DFT results

When a Ta atom occupying a Hf lattice site (Ta_Hf) in Ba2HfSe4 (P21/m) (1 in 4) is calculated with SOGGA11 (remark: doubtful: it includes the strain energy of another functional's geometry), the substitution energy is 2.52 eV.

We ran HSE06 on the (001) face of Ge2IrMo2Ni (P-4m2) (6.3 Å film) (remark: doubtful: it includes the strain energy of another functional's geometry) and found that its surface energy is 1.41 J/m².

We ran PBEsol on neutral H in an interstitial position (H_i) in Mg2O3Zn (P-3m1) (24-atom cell, from the pure elements) (remark: doubtful) and found that its formation energy is 2.96 eV.

We ran optB88-vdW on Ta12Sn3Au (Fm-3) and found that its density of states within about 0.4 eV of the Fermi level is 1.068 states/eV per atom.

When AgY4Zn (P4/mmm) is calculated with r2SCAN, the lattice constant a is 3.577 Å and the lattice constant c is 12.66 Å.

We ran PBEsol on Hf3TaMn4 (P4/mmm) (remark: without LO-TO splitting) and found that its highest zone-center phonon is 264 cm⁻¹.

We ran r2SCAN on In substituting for Fe in LiLa2FeO6 (R-3) (1 in 4) (remark: not the ground state; doubtful) and found that its calculated widest gap near the Fermi level is 1.019 eV.

We ran r2SCAN+rVV10 on BiLi4Sb3Sr4 (I4mm) (remark: doubtful: it includes the strain energy of another functional's geometry) and found that its energy of mixing from LiSrBi and LiSrSb in the P4/nmm structure is 1.315 meV/atom.

We ran r2SCAN+SOC on the (110) surface of BaAs2Te2Se6 (P-1) (13.0 Å film) (remark: doubtful: it includes the strain energy of another functional's geometry) and found that its surface energy is 0.15 J/m².

When Pb substituting for Ni in gamma′-Ni3Al (Pm-3m) (8.33% Pb) is calculated with r2SCAN (remark: doubtful: the average over energy may be far from the value at the Fermi level itself, and can even change the other way), the density of states within about 0.4 eV of the Fermi level is 0.626 states/eV per atom.

We ran PBEsol on a neutral Sb interstitial (Sb_i) in Sb4Sn3 (P-43m) (28-atom cell, Sb-rich) and found that its formation energy is 0.90 eV.

We ran vdW-DF-cx on a (101) film of Ag2Cu3 (about 8 Å thick, with Ti for the outermost Ag) and found that its magnetic moment is 0.10 μB per atom.